Computed values

1. monoclinic HfO2 [P21/c], interstitial N next to interstitial N: HSE06 (remark: N_i–N_i(+6) may not be converged; N_i can rearrange into a lower defect) pair binding energy (Fermi level at the host's own trapped hole's level, positive if bound) -1.20 eV